Simulation summary

With r²SCAN, we obtain for rhombohedral lanthanum yttriate (LaYO3) in R-3 a ΔEf of -3.7 eV per atom.
With r²SCAN, we obtain for Al3O4(OH) in P-1 a ΔEf of -2.9 eV per atom.
Calculations on orthorhombic ReScN3 in Cmcm with r²SCAN yield a ΔEf of -0.8 eV per atom.
With r²SCAN, we obtain for monoclinic Nb4Sn7O24 in C2/m a ΔEf of -2.2 eV per atom.
Calculations on orthorhombic Al2B3O8H in Pnma with r²SCAN yield a ΔEf of -2.7 eV per atom.
Calculations on triclinic TcSbAs23Te23Se24 in P1 with r²SCAN+rVV10 yield a ΔEf of 0.0 eV per atom.
With r²SCAN, we obtain for Zr3Ru2Ag2 in I4/mmm a ΔEf of -0.4 eV per atom.
With r²SCAN+rVV10, we obtain for triclinic Ag2Rb4H3I4F5 in P1 a ΔEf of -1.7 eV per atom.
With r²SCAN+rVV10, we obtain for orthorhombic ScZnCsS3 in Cmcm a ΔEf of -1.7 eV per atom.
With r²SCAN, we obtain for monoclinic Mo4Ti3Li3Si4N16 in P2/m a ΔEf of -1.2 eV per atom.
With r²SCAN, we obtain for monoclinic Mo4ErK5O16 in C2/c a ΔEf of -2.5 eV per atom.
With r²SCAN, we obtain for tetragonal Cd2WZr2 in I4/mmm a ΔEf of 0.0 eV per atom.
With r²SCAN+rVV10, we obtain for monoclinic WNa5SbSe8 in C2 a ΔEf of -0.8 eV per atom.
Calculations on hexagonal RuZrB in P-62m with r²SCAN yield a ΔEf of -0.8 eV per atom.
With r²SCAN, we obtain for LiSr2Nd6Al3O16 in P4/mmm a ΔEf of -3.4 eV per atom.
Calculations on hexagonal ZnTa2HfC2 in P6_3/mmc with r²SCAN yield a ΔEf of -0.6 eV per atom.